Calculations on GaAlNAs (P3m1) with PBEsol yield a mass density of 4.800 g/cm^3, a mean NN distance of 2.084 angstrom, a unit cell dimension a of 3.520 angstrom, a c-axis lattice parameter of 5.986 angstrom and an average nearest-neighbor distance at the 4-coordinate As site of 2.363 angstrom.